According to r²SCAN, orthorhombic Ca3Ga3Al2 (Cmcm) has an E_form of -0.5 eV/atom.
According to r²SCAN, LuB4 (P4/mbm) has an E_form of -0.6 eV/atom.
At the r²SCAN level, orthorhombic ScMg3Pt4 (Pmma) shows an E_form of -1.0 eV/atom.
At the r²SCAN level, hexagonal Sc4SbN2S (P-6m2) shows an E_form of -1.8 eV/atom.
At the r2SCAN+rVV10 level, monoclinic CsK2CeCl8 (P2/m) shows an E_form of -2.2 eV/atom.
According to r2SCAN+U+rVV10, rhombohedral NiSiF6·6H2O (R-3) has an E_form of -1.7 eV/atom.
According to r²SCAN, cubic La6In2O (Fm-3m) has an E_form of -1.0 eV/atom.
At the r2SCAN+rVV10 level, C32H24N2O8Rh2 (C2/m) shows an E_form of -0.2 eV/atom.